Simulation summary

formula, symmetry, functional, result
stibivanite-2M (VSb₂O₅), -, r2SCAN+U, high-frequency edge of the phonon DOS 1034 cm-1; highest long-wavelength LO phonon frequency ωLO 1020 cm-1; average phonon frequency 353 cm-1; Debye temperature from the mean lattice vibrational frequency 676 K; maximum phonon gap width Δω_max 257 cm-1; zero-point vibrational energy 65.6 meV/atom
NaAsS₂, P2₁/c, r2SCAN, high-frequency edge of the phonon DOS 430 cm-1; highest long-wavelength LO phonon frequency ωLO 430 cm-1; average phonon frequency 185 cm-1; Debye temperature from the mean lattice vibrational frequency 356 K; maximum phonon gap width Δω_max 54 cm-1; zero-point vibrational energy 34.5 meV/atom
Sr₃In₂As₄, C2/c, r2SCAN+rVV10, high-frequency edge of the phonon DOS 238 cm-1; highest long-wavelength LO phonon frequency ωLO 238 cm-1; average phonon frequency 124 cm-1; Debye temperature from the mean lattice vibrational frequency 238 K; maximum phonon gap width Δω_max 0 cm-1; zero-point vibrational energy 23.1 meV/atom
orthorhombic KCdF3, Pnma, r2SCAN, high-frequency edge of the phonon DOS 478 cm-1; average phonon frequency 189 cm-1; Debye temperature from the mean lattice vibrational frequency 363 K; maximum phonon gap width Δω_max 27 cm-1; zero-point vibrational energy 35.2 meV/atom; specific heat cv at 298 K 0.548 kJ/(kg K)